Computed values

With r2SCAN+rVV10, we obtain for Tb7MnBr12 [R-3] (remark: 4f moments left out) a maximum on-site magnetic moment of 2.85 μ_B, a saturation magnetisation μ_0M_s of 0.00 T and an energetic preference for ferromagnetism over the lowest-lying alternative ordering of -7 meV per magnetic atom.
With r2SCAN+rVV10, we obtain for Sr3IrO6 [P21/c] a maximum on-site magnetic moment of 1.19 μ_B, a saturation magnetisation μ_0M_s of 0.00 T and an energetic preference for ferromagnetism over the lowest-lying alternative ordering of -29 meV per magnetic atom.
Calculations on VWO5 [C2/m] with r2SCAN+U+rVV10 (remark: the magnetic order is undecided) yield a maximum on-site magnetic moment of 0.70 μ_B, a saturation magnetisation μ_0M_s of 0.13 T and an energetic preference for ferromagnetism over the lowest-lying alternative ordering of 0.0 meV per magnetic atom.
With DFT-r2SCAN, we obtain for Cr4C3N [R3m] a maximum on-site magnetic moment of 1.75 μ_B, a saturation magnetisation μ_0M_s of 0.00 T, a modulus of the electron spin polarization P(EF) of 0.00 % and an energetic preference for ferromagnetism over the lowest-lying alternative ordering of -171 meV per magnetic atom.
With r2SCAN+rVV10, we obtain for In15Ag15GdLiSe16S16 [P2] (remark: the magnetic order is undecided) a maximum on-site magnetic moment of 6.97 μ_B, a saturation magnetisation μ_0M_s of 0.05 T and an energetic preference for ferromagnetism over the lowest-lying alternative ordering of 0.0 meV per magnetic atom.
With r2SCAN+rVV10, we obtain for KBa2Mg2Mn3As5 [P4/nmm] a maximum on-site magnetic moment of 3.98 μ_B, a saturation magnetisation μ_0M_s of 0.00 T and an energetic preference for ferromagnetism over the lowest-lying alternative ordering of -411 meV per magnetic atom.
Calculations on CsCl-type BeCo with DFT-r2SCAN yield a maximum on-site magnetic moment of 0.51 μ_B, a saturation magnetisation μ_0M_s of 0.31 T and a modulus of the electron spin polarization P(EF) of 64 %.
With DFT-r2SCAN, we obtain for Ru4Cr4La7SrO24 [P1] a maximum on-site magnetic moment of 2.30 μ_B, a saturation magnetisation μ_0M_s of 0.17 T, a modulus of the electron spin polarization P(EF) of 100 % and an energetic preference for ferromagnetism over the lowest-lying alternative ordering of -42 meV per magnetic atom.
With DFT-r2SCAN, we obtain for Pt19OsNi16Co4 [I4] a maximum on-site magnetic moment of 2.24 μ_B, a saturation magnetisation μ_0M_s of 0.69 T, a modulus of the electron spin polarization P(EF) of 54 % and an energetic preference for ferromagnetism over the lowest-lying alternative ordering of 36 meV per magnetic atom.
Calculations on MnRh2Ga2Al2 [R-3m] with DFT-r2SCAN yield a maximum on-site magnetic moment of 3.54 μ_B, a saturation magnetisation μ_0M_s of 0.00 T, a modulus of the electron spin polarization P(EF) of 0.00 % and an energetic preference for ferromagnetism over the lowest-lying alternative ordering of -15 meV per magnetic atom.
Calculations on MnIrTe [F-43m] with DFT-r2SCAN yield a maximum on-site magnetic moment of 3.97 μ_B, a saturation magnetisation μ_0M_s of 0.81 T, a modulus of the electron spin polarization P(EF) of 81 % and an energetic preference for ferromagnetism over the lowest-lying alternative ordering of 19.3 meV per magnetic atom.
Calculations on MAX-phase AlCr2C with DFT-r2SCAN yield a maximum on-site magnetic moment of 1.32 μ_B, a saturation magnetisation μ_0M_s of 0.00 T, a modulus of the electron spin polarization P(EF) of 0.00 % and an energetic preference for ferromagnetism over the lowest-lying alternative ordering of -75 meV per magnetic atom.